| Crystal | System | Theory | Remark | Result |
|---|---|---|---|---|
| atomic H adsorbed on Si-terminated NbSi2(10-12) precovered with 9.8 H per nm² | 1.53 nm² cell | rev-vdW-DF2 | - | shortest bond from adsorbate H to surface Si 1.61 Å; shortest bond from adsorbate H to surface Nb 2.08 Å |
| atomic H on TaSi2(10-12), Si termination, precovered by 15.7 H per nm² | A = 1.53 nm² | rev-vdW-DF2 | the surface itself rearranges; the layer has a lower arrangement that the search missed; the search may have missed a lower arrangement of the layer | shortest bond from adsorbate H to surface Si 1.64 Å; shortest bond from adsorbate H to surface Ta 1.88 Å |